Simulation summary

Crystal & Space group & System & Method & Remark & Result \\
\hline
BaSrPd2B2N2 & No. 129 & (001) slab & DFT-r2SCAN & - & workfunction 1.74 eV \\
CaLuHfN3 & No. 151 & - & DFT-r2SCAN & - & compression modulus 178 GPa \\
Y2PtSi6 & No. 64 & elements: metals & DFT-r2SCAN & - & formation energy E_f of the most favorable swap defect between two different elements 1.34 eV \\
NaTa3N4 & No. 194 & - & r²SCAN+rVV10 & the magnetic order is undecided & site magnetic moment (max.) 0.13 μB; μ_0M_s 0.00 T; absolute spin polarisation at the Fermi level 0.00 %; E(lowest non-FM order) − E(FM) -1.1 meV per magnetic atom \\